Computed values

[r²SCAN+rVV10] amorphous HfO2 with 6.7 OH per nm², reaction O-H* + HfCl4 → O-HfCl3* + HCl at a full inhibitor layer of benzenethiol (bound by PhSH + OH* → C6H5S* + H2O; 4.2 per nm²), less one molecule per cell,, 1.19 nm² cell (remark: not checked against measurements; one patch of a glass that a learned potential made): reaction energy including product desorption, relative to the separated reactants = 0.58 eV
[rev-vdW-DF2//r²SCAN+rVV10] clean GaAs(001)-β2(2×4), reaction H2S(g) → SH* + H* (dissociative adsorption) at the two atoms of one dimer (bare As and bare As), the dimer is a top one, 2.55 nm² cell (remark: not checked against measurements): reaction energy from separated reactants to product = 0.31 eV
[rev-vdW-DF2] the reaction CCH2CHC* → CCHCHC* + H* on Ru(0001) (remark: not checked against measurements): reaction energy with each species adsorbed separately = -0.41 eV
[RPBE//rev-vdW-DF2] *AlH2Cl → *AlHCl + *H on Al3Ta(110) (Al-terminated) (remark: this method puts whole depositions too far uphill): reaction energy with each species adsorbed separately = 0.67 eV
[RPBE//rev-vdW-DF2] reaction Co(Me-amd)* → Co* + Me-amd* on Al/Co-terminated CoAl(110), Me-amd: N,N'-dimethylacetamidinate (remark: this method puts whole depositions too far uphill; may include the slab's own magnetism; the program warned about an electronic state): reaction energy with each species adsorbed separately = -0.38 eV
[RPBE//rev-vdW-DF2] elementary step NH3* + O* → NH2* + OH* on C49-phase TiSi2(021) with Si termination (axis order a < c < b) (remark: not checked against measurements): reaction energy with each species adsorbed separately = -0.61 eV
[optB88-vdW//rev-vdW-DF2] the reaction SiBrI3* → SiBrI2* + I* on Si-terminated hexagonal MoSi2(10-11) (remark: not checked against measurements; the surface itself rearranges): reaction energy with each species adsorbed separately = -1.39 eV
[rev-vdW-DF2] reaction of adsorbed AlCl with adsorbed H to give adsorbed Al and adsorbed HCl on the Al/Ir-terminated (110) surface of IrAl (remark: this method puts whole depositions too far uphill): reaction energy with each species adsorbed separately = 2.41 eV